CsCrWCl6 (Cm) by r2SCAN+U+rVV10 -> formation energy -1.44 eV/atom
TmPt2Al (Fm-3m) by PBE -> formation energy -1.05 eV/atom
AlPO4 (P6_3mc) by PBE -> formation energy -2.61 eV/atom [experiment: AlPO4 (phase not stated): formation enthalpy = -2.9949 eV/atom (single crystal, 298 K)]
LiGaSiO4 (C222_1) by r²SCAN -> formation energy -2.57 eV/atom
Ca2EuUN4 (I4/mmm) by r²SCAN -> formation energy -1.45 eV/atom
Tl2InBr3 (P-3m1) by r2SCAN+rVV10 -> formation energy -0.87 eV/atom
RbNdTe2 (P63/mmc) by PBE -> formation energy -1.41 eV/atom
KAgFe2Te4 (P2) by r2SCAN+rVV10 -> formation energy -0.31 eV/atom
RbFeO2 (Pbca) by r2SCAN+U -> formation energy -1.78 eV/atom
Sr3Bi2 (R-3c) by r2SCAN+rVV10 -> formation energy -1.02 eV/atom
BaAc2Cu2O6 (I4/mmm) by r²SCAN -> formation energy -2.48 eV/atom
Na3SbS4 (R3c) by r²SCAN -> formation energy -0.94 eV/atom
LiH2(BH4) (I4_1md) by HSE06 -> formation energy -0.23 eV/atom
SiCH6 (R3) by r2SCAN+D4 -> formation energy -0.12 eV/atom
LuOBr (P4/nmm) by rev-vdW-DF2 -> formation energy -2.95 eV/atom
LiNi2F6 (Cmmm) by r2SCAN+U -> formation energy -2.32 eV/atom
SrTa2O6 (P6_3/mcm) by r²SCAN -> formation energy -3.26 eV/atom
Na4SnS4 (P-421c) by r2SCAN+rVV10 -> formation energy -1.15 eV/atom
ordered InSb0.5As0.5 (P-4m2) by r²SCAN -> formation energy -0.29 eV/atom
KHf2Te6 (Amm2) by r2SCAN+rVV10 -> formation energy -0.87 eV/atom
CsNa2TaS4 (I-42m) by r²SCAN -> formation energy -1.40 eV/atom
Ti5Se4S2Cl8 (P3) by r2SCAN+rVV10 -> formation energy -1.62 eV/atom
alpha-CrO(OH) (R3m) by r2SCAN+rVV10 -> formation energy -1.96 eV/atom [experiment: Cr2O3(H2O) (phase not stated): formation enthalpy = -360 kcal/mol (298 K)]
KCuHfS3 (Cmcm) by r²SCAN -> formation energy -1.49 eV/atom
Ga4SiTe4 (I-4) by r²SCAN -> formation energy -0.35 eV/atom
CsClO4 (I4_1/amd) by r²SCAN -> formation energy -0.75 eV/atom [experiment: CsClO4 (Pnma): formation enthalpy = -443.1 kJ/mol (298 K)]
LaPt2Sn (P6_3/mmc) by r²SCAN -> formation energy -1.01 eV/atom
Fe5Rh7 (P4/mmm) by r²SCAN -> formation energy -0.16 eV/atom
ordered Y2Te1.5Se1.5 (R3m) by r2SCAN+D4 -> formation energy -1.85 eV/atom
TiAuSn (F-43m) by r²SCAN -> formation energy -0.27 eV/atom
Tl2SeCl6 (Fm-3m) by r2SCAN+rVV10 -> formation energy -0.89 eV/atom
NaMgMn(PO4)2 (Cm) by r2SCAN+U -> formation energy -2.55 eV/atom